compound & case & theory & remark & result \\
\hline
bare Ir(111) & C atom (bonded to 3 H and C) of intact adsorbed EtOH, coverage 0.98 per nm² & PBEsol ΔSCF on r²SCAN+rVV10 geometries & - & C 1s binding energy (referenced to the Fermi level, calibrated to one measured line) 284.28 eV \\
bare RuAl(110) & C atom (bonded to H and 2 C; one of 4 alike) of intact adsorbed MgCp2, coverage 1.00 per nm² & RPBE ΔSCF on r²SCAN+rVV10 geometries & its lab check passed, but had no case like this; partly dissociated, with a bond stretched by over 18%; at best metastable, as a reacted form is lower & C 1s binding energy (referenced to the Fermi level, calibrated to one measured line) 283.88 eV \\
SiO2 (amorphous, 4.1 surface F per nm²) & C atom (in C3H6O; bonded to O and 2 C, and to O of the surface) of reacted acetone (inserted into a surface Si-O bond), surface coverage 0.69 nm⁻² & r²SCAN ΔSCF on r²SCAN+rVV10 geometries & its lab check passed, but had no case like this; one small patch, and a learned potential made the glass; the surface is metastable, as it has a lower form; other products may be lower & binding energy Eb of the carbon 1s level with respect to the vacuum level of the surface without adsorbates (calibrated to one measured line) 294.47 eV \\
hydroxyl-covered monoclinic HfO2(-111) with OH densities of 2.3 nm⁻² (terminal) and 2.3 nm⁻² (bridging) & C atom (bonded to 3 H and Si; one of 3 alike) of intact adsorbed SiHMe3, surface coverage 0.76 nm⁻² & PBEsol ΔSCF on r²SCAN+rVV10 geometries & its lab check passed, but had no case like this & binding energy Eb of the carbon 1s level with respect to the vacuum level of the surface without adsorbates (calibrated to one measured line) 289.60 eV \\
Ru(0001), with a quarter layer of O in hcp hollows (2×2) & C atom (in C5O5W; bonded to O and W, and to 3 Ru of the surface; one of 2 alike) of reacted W(CO)6 (split into C5O5W (on Ru) and CO (on Ru)), coverage 0.99 per nm² & PBEsol ΔSCF on r²SCAN+rVV10 geometries & its lab check passed, but had no case like this; other products may be lower & C 1s binding energy (referenced to the Fermi level, calibrated to one measured line) 285.57 eV \\
(110) surface of molybdenum with a 2×1 superstructure of oxygen in threefold hollows at half-monolayer coverage & C atom (bonded to 2 H, C and Ru) of intact adsorbed RuCpEt(CO)2, surface coverage 0.89 nm⁻² & r²SCAN ΔSCF on r²SCAN+rVV10 geometries & its lab check passed, but had no case like this & C 1s binding energy (referenced to the Fermi level, calibrated to one measured line) 283.26 eV \\
gaseous (cyclopentadienyl)trimethoxotitanium (TiCp(OMe)3) & C atom (bonded to H, 2 C and Ti; one of 5 alike), free molecule & HSE06 ΔSCF on r²SCAN+rVV10 geometries & - & C 1s ionization potential (IP, relative to vacuum, aligned to one experimental line) 290.37 eV; C 1s binding energy shift relative to C bonded to 4 H in gas-phase CH4 -0.47 eV \\
hydroxylated α-Al2O3(0001) (15.3 bridging OH/nm²) & C atom (in C8H8O2Ru; bonded to H, 2 C and Ru; C-C 1.41 to 1.45 Å, C-Ru 2.19 Å; one of 2 alike) of the adsorbed product of the step Ru(chd)(CO)3 → Ru(chd)(CO)2* + CO (chd = 1,3-cyclohexadiene), surface coverage 0.73 nm⁻² & PBEsol ΔSCF on r²SCAN+rVV10 geometries & its lab check passed, but had no case like this; the product may have lower forms & binding energy Eb of the carbon 1s level with respect to the vacuum level of the surface without adsorbates (calibrated to one measured line) 289.37 eV \\
gaseous triethylindium (InEt3) & C atom (bonded to 2 H, C and In; one of 3 alike), free molecule & HSE06 ΔSCF on r²SCAN+rVV10 geometries & its lab check passed, but lacked some of these elements & C 1s ionization potential (IP, relative to vacuum, aligned to one experimental line) 289.31 eV; C 1s binding energy shift relative to C bonded to 4 H in gas-phase CH4 -1.53 eV \\
surface-hydroxylated bixbyite-structured In2O3(111) bearing 3.4 bridge-bonded OH per nm² & C atom (in C3H9Si; bonded to 3 H and Si; one of 3 alike) of the adsorbed product of the step O-H* + SiMe3(NMe2) → O-SiMe3* + HNMe2, surface coverage 0.56 nm⁻² & r²SCAN ΔSCF on r²SCAN+rVV10 geometries & its lab check passed, but had no case like this; the product may have lower forms & binding energy Eb of the carbon 1s level with respect to the vacuum level of the surface without adsorbates (calibrated to one measured line) 288.50 eV \\
bare, distorted (100) surface of cubic TaN & C atom (bonded to 2 H, O and C) of intact adsorbed EtOH, surface coverage 0.65 nm⁻² & r²SCAN ΔSCF on r²SCAN+rVV10 geometries & its lab check passed, but had no case like this; the thin slab distorts; the surface is metastable, as it has a lower form; the slab is probably too thin, so it may be 0.4 eV off; the hole is probably overscreened in this small cell & C 1s binding energy (referenced to the Fermi level, calibrated to one measured line) 287.93 eV \\
clean a-InGaZnO4 slab & C atom (bonded to H and 2 C, and to Ga of the surface) of intact adsorbed MgCp2, surface coverage 0.86 nm⁻² & PBEsol ΔSCF on r²SCAN+rVV10 geometries & its lab check passed, but had no case like this; one small patch, and a learned potential made the glass; partly dissociated, with a bond stretched by over 18%; at best metastable, as a reacted form is lower & binding energy Eb of the carbon 1s level with respect to the vacuum level of the surface without adsorbates (calibrated to one measured line) 289.48 eV \\